Computed values

L21 AuCuZn2, +2% uniaxial strain along [111]
functional: PBEsol+D3(BJ)
density of states within about 0.2 eV of the Fermi level: 0.247 states/eV per atom
mean Fermi velocity: 13.47 10⁵ m/s

RuSi4Ti (space group No. 166)
functional: GGA-PBEsol
density of states within about 0.2 eV of the Fermi level: 0.382 states/eV per atom

O4TiV (space group No. 119), +1% uniaxial strain along [001], other dimensions held
functional: PBE+U
density of states within about 0.2 eV of the Fermi level: 0.602 states/eV per atom
spin polarisation near the Fermi level: 100 %
largest spin moment on one atom: 1.126 μB

TaPtSe4 (space group P2/m), on the lattice of TaPtS4
functional: r2SCAN+D3(BJ)
density of states within about 0.2 eV of the Fermi level: 0.554 states/eV per atom

Al2EuSi2 (space group No. 164)
functional: r²SCAN
remark: doubtful
density of states within about 0.2 eV of the Fermi level: 0.529 states/eV per atom
spin polarisation near the Fermi level: 77.93 %

MgTi (space group No. 221)
functional: GGA-PBE
density of states within about 0.2 eV of the Fermi level: 0.852 states/eV per atom
mean Fermi velocity: 2.130 10⁵ m/s
energy relative to the CuPt type structure: 67.56 meV/atom

CaCrLa2O6 (space group No. 148)
functional: LAK
density of states within about 0.2 eV of the Fermi level: 0.513 states/eV per atom
spin polarisation near the Fermi level: 100 %
largest spin moment on one atom: 2.088 μB

Pb2HfTaO6 (space group P4/mmm), +1% biaxial strain in the (001) plane, other dimensions held
functional: GGA-PBEsol
density of states within about 0.2 eV of the Fermi level: 0.332 states/eV per atom
energy relative to the unstrained cell: 3.462 meV/atom
mean in-plane stress, positive in tension: 4.402 GPa